Computed values

Ta cluster of 5 atoms on the hydroxylated α-Al2O3(0001) surface, with 15.3 bridging OH per nm², unreacted with the surface by PBEsol (remark: the same calculation in r2SCAN+rVV10 missed its lab check; rests on an intact structure that is metastable against reacting with the surface; the flat form isn't level) -> energy of the heaped or upright form less the flat-lying form -2.92 eV
adlayer of cymene on Ru(0001), 1.59 nm² cell, cymene: p-cymene by RPBE//rev-vdW-DF2 (remark: not checked against measurements) -> mean adsorption energy per adsorbate (negative if bound) (0.6 per nm²) -0.12 eV, mean adsorption energy per adsorbate (negative if bound) (1.3 per nm²) 0.13 eV, mean adsorption energy per adsorbate (negative if bound) (1.9 per nm²) 0.39 eV